Q: What does DFT (r2SCAN) give for NbNi2 in I4/mmm?
A: The average volume per atom is 13.0 Å3/atom.

Q: What does DFT (r2SCAN) give for Sc2RhPt3Si4 in P-4m2, #115?
A: The Si 3p electron count per atom (filled states) is 2.9 and the Si 3p-band center vs. EF (occupied states) is -4.52 eV.

Task: estimate the r2SCAN+SOC result for Sc6FeCo in I4/mmm, #139.
Answer: anisotropy constant K 0.061 MJ/m³, magnetocrystalline anisotropy energy 0.031 meV per magnetic atom, μ₀H_K 0.70 T, magnetic hardness parameter κ 1.26, theoretical limit of the magnetic energy product (BH)_max 10 kJ/m³ and spin part of the magnetisation 0.22 T

Q: What does DFT (r2SCAN) give for Ru2MnSi in P4/mmm, #123?
A: The Vzz(Ru) is -1.62 ×10²¹ V/m², the quadrupole asymmetry parameter for ruthenium is 0.03, the size of the Ru NMR quadrupolar coupling CQ is 18.1 MHz, the max. NQR freq. (Ru) is 5.41 MHz, the Vzz(Mn) is -1.92 ×10²¹ V/m² and the quadrupole asymmetry parameter for manganese is 0.00.

Q: What does DFT (r2SCAN) give for ScTi2Co2 in I4/mmm, #139?
A: The average interband contribution to Im(ε) in the 800–2500 nm range is 30.

Task: estimate the r2SCAN+rVV10 result for YBiTe in P4/nmm, #129.
Answer: bulk modulus B0 63 GPa

Task: estimate the DFT (r2SCAN) result for Na3V5Se10 in P1, #1.
Answer: μ0M 0.23 T

Q: What does DFT (r2SCAN) give for Ba2MgGa2 in C2/m, #12?
A: The average Bader charge of Ba is 1.06 e, the average Bader charge of Mg is 1.10 e and the average Bader charge of Ga is -1.61 e.

Task: estimate the DFT (r2SCAN) result for Ta2NbB6 in P6/mmm.
Answer: DOS(EF) 0.34 per eV per atom

Task: estimate the DFT (r2SCAN) result for Nb5W4Mn in P4/mmm, #123.
Answer: Im ε_inter at ħω = 0.5 eV 103, Im ε_inter at ħω = 0.75 eV 55, Im ε_inter at ħω = 1 eV 40, Im ε_inter at ħω = 1.25 eV 38, Im ε_inter at ħω = 1.5 eV 29 and Im ε_inter at ħω = 2 eV 21

Q: What does r2SCAN+rVV10 give for C12H12N4O8P2Zn2 in P21/c, #14?
A: The energy above hull (E_hull) is 175 meV atom⁻¹, the atomisation energy per atom is 5.01 eV per atom and the density is 2.29 g/cm³.

Q: What does r2SCAN+rVV10 shifted to the HSE06 gap give for BaMgBiI in R-3m, #166?
A: The theoretical absorption onset relative to the band gap is 0.23 eV, the direct absorption edge (α = 10 μm⁻¹) is 2.45 eV, the α at 589 nm (direct transitions only) is 3.4 per μm and the limiting efficiency of a 0.5-micrometre-thick solar cell based on the direct absorption spectrum is 20.4 %.